Calculated properties

formula & space group & system & method & result & expt. \\
\hline
Pt$_{2}$NiP$_{6}$ & Pbca, no. 61 & - & DFT (r2SCAN) & bulk modulus B$_{0}$ 175 GPa & - \\
H-LaBO$_{3}$ & P2$_{1}$/m, no. 11 & - & r2SCAN+rVV10 & theoretical density 5.18 g/cc; E$_{hull}$ (compound itself excluded from the hull) 20 meV atom⁻¹; cohesion energy 7.16 eV atom⁻¹ & density = 5.12 g/cm³ (high-temperature monoclinic, X-ray density) \\
Cs2TiS3 & Cmcm & - & r2SCAN+rVV10 & theoretical density 3.70 g/cc; E$_{hull}$ (compound itself excluded from the hull) -78 meV atom⁻¹; cohesion energy 4.28 eV atom⁻¹ & - \\
Rh$_{2}$NiO$_{4}$ & Fd-3m, no. 227 & - & r2SCAN+U & magnetic moment per atom 0.00 μ_B/atom & - \\
LiCd2Zn2AlS6 & I-42d & P on S's site & the study of a defect (r2SCAN+rVV10, against HSE06's band edges, with one trapped carrier's self-interaction removed) & ΔE$_{f}$ of the defect at midgap under optimal growth conditions for its formation 0.92 eV & - \\
AlNiAc & P4/nmm, no. 129 & - & DFT (r2SCAN) & E$_{f}$ -0.41 eV atom⁻¹ & - \\
UO2(SeO3) & P21/m & - & hybrid DFT (HSE06) & calculated E$_{g}$^dir 4.19 eV & - \\
(20-21) CaCu5-type Ni$_{5}$La surface & - & - & DFT (r2SCAN) & specific surface energy 1.85 J m-2 & - \\
Ga$_{2}$GeO$_{5}$ & P2/m, no. 10 & - & DFT (r2SCAN) & calculated bandgap energy 3.11 eV & - \\
PtNiP$_{4}$ & Pna2$_{1}$, no. 33 & - & DFT (r2SCAN) & cell volume per atom 14.6 Å³/atom & - \\
SnTiAl$_{7}$Ba$_{16}$Sb$_{7}$S$_{40}$ & Cm, no. 8 & - & HSEsol & cell volume per atom 26.4 Å³/atom & - \\
V$_{11}$NaS$_{2}$ & P4/mmm, no. 123 & - & DFT (r2SCAN) & cell volume per atom 14.0 Å³/atom & - \\
TaMoC & P-3m1 & - & DFT (PBEsol) & cell volume per atom 12.9 Å³/atom & - \\
ordered In$_{0.25}$Ga$_{0.75}$Te & I422, no. 97 & - & DFT (PBEsol) & E$_{f}$ -0.23 eV atom⁻¹ & - \\
(122) Zr$_{3}$Ca$_{2}$O$_{8}$ surface & P-1, no. 2 & - & DFT (r2SCAN) & specific surface energy 0.99 J m-2 & - \\
KIr4Al3As & P4/nmm & - & r2SCAN+rVV10 & theoretical density 10.81 g/cc; E$_{hull}$ (compound itself excluded from the hull) 25 meV atom⁻¹; cohesion energy 5.87 eV atom⁻¹; DOS at E$_{F}$ 0.15 per eV per atom & - \\